Simulation summary

Within r2SCAN+rVV10, a top Hf atom (originally bonded to 5 F and 1 O) carrying 1 I (the surface has 1 F fewer) on amorphous HfO2 surface with an F coverage of 6.7 nm⁻² (cell area 1.19 nm²) (remark: one patch of a glass that a learned potential made; the surface is metastable, as it has a lower form) is found to have a Bader charge of the Hf atom of 2.81 e, an outward displacement of the Hf atom of 0.01 Å, a length of the Hf atom's shortest bond to the surface of 2.01 Å and a number of the Hf atom's remaining bonds to the surface of 5.